## Mo_W in free-standing monolayer 2H-WS2
r²SCAN+rVV10 results
charge state with the lowest formation energy at midgap EF: 0.00 e

## Sb adsorbed on free-standing single-layer h-BN
rev-vdW-DF2 results
charge state with the lowest formation energy at midgap EF: 0.00 e

## Sn interstitial impurity inside a free-standing octahedral (1T) SnSe2 monolayer
dielectric-dependent range-separated hybrid r²SCAN results
charge state with the lowest formation energy at midgap EF: 1 e
largest stable q (signed): 2 e
minimum stable charge state: 0.00 e

## sodium adatom on a free-standing trigonal-prismatic (2H) MoS2 monolayer
rev-vdW-DF2 results
charge state with the lowest formation energy at midgap EF: 1 e

## Cl on S's site in free-standing monolayer 1T-SnS2
rev-vdW-DF2 results
charge state with the lowest formation energy at midgap EF: 1 e

## Cl-adatom defect on free-standing monolayer SnSe in the puckered phase
dielectric-dependent range-separated hybrid r²SCAN results
charge state with the lowest formation energy at midgap EF: -1 e
largest stable q (signed): 1 e
minimum stable charge state: -1 e

## S_Se in free-standing monolayer InSe
dielectric-dependent range-separated hybrid r²SCAN results
charge state with the lowest formation energy at midgap EF: 0.00 e
sole stable charge state: 0.00 e

## Al adatom on a freestanding GaSe monolayer
DFT-HSE06 results
charge state with the lowest formation energy at midgap EF: 1 e
largest stable q (signed): 1 e
minimum stable charge state: -1 e

## Hf_Ti in free-standing monolayer TiS3
r²SCAN+rVV10 results
charge state with the lowest formation energy at midgap EF: 0.00 e

## Nb on W's site beside N on Se's site in free-standing monolayer 2H-WSe2
r²SCAN+rVV10 results
charge state with the lowest formation energy at midgap EF: -1 e

## Ir_Mo in free-standing monolayer 2H-MoSe2
rev-vdW-DF2 results
charge state with the lowest formation energy at midgap EF: 0.00 e

## SH on P's site in free-standing monolayer phosphorene
dielectric-dependent range-separated hybrid r²SCAN results
charge state with the lowest formation energy at midgap EF: 0.00 e
sole stable charge state: 0.00 e

## Au adatom on freestanding monolayer 1T-ZrS2
DFT-HSE06 results
charge state with the lowest formation energy at midgap EF: 1 e
largest stable q (signed): 1 e
minimum stable charge state: 0.00 e

## F_Te in free-standing monolayer 2H-WTe2
DFT-HSE06 results
charge state with the lowest formation energy at midgap EF: 0.00 e
largest stable q (signed): 1 e
minimum stable charge state: -1 e

## Se_Te in free-standing monolayer 2H-MoTe2
rev-vdW-DF2 results
charge state with the lowest formation energy at midgap EF: 0.00 e

## O2 on Se's site in free-standing monolayer PdSe2 (pentagonal)
r²SCAN+rVV10 results
charge state with the lowest formation energy at midgap EF: 0.00 e